* Li3In (Pm-3m, cubic): SevenNet-0 (machine-learned potential) lowest optical phonon at the zone centre (negative if imaginary) 188.6 cm⁻¹
* NiSeO3 (Pnma): r2SCAN largest spin moment on one atom 1.670 μB [measured: ordered moment 2.11 μB (perovskite, for Ni, 2.3 K, neutron powder diffraction)]
* LiAg3H4F8 (R-3m, rhombohedral), at 6 GPa: PBEsol volume 11 Å³/atom
* PbGeS2Se2, freestanding sheet, +1.6% biaxial strain in its plane: PBEsol density of states within about 0.2 eV of the Fermi level 0.278 states/eV per atom
* ordered Ba0.5Sr0.5Au5 (P6/mmm, hexagonal), -0.8% uniaxial strain along [0001]: PBEsol density 14.48 g/cm³, mean transverse strain 0.324 %
* AlBN2 (P-3m1), at 6 GPa: revPBE+D3(BJ) hole mass (harmonic mean over directions) 2.246 m_e
* AlB3Sb4 (Amm2): LDA volume 24 Å³/atom
* zincblende AlAs, +0.75% biaxial strain in the (001) plane: PET-OMat-S (machine-learned potential) energy relative to the unstrained cell 0.803 meV/atom, mean in-plane stress, positive in tension 0.754 GPa